monoclinic TiNiAl6 in C2, No. 5, under uniaxial strain of -2.4% in the [100] direction, other dimensions fixed by HSE → calculated band gap 0.00 eV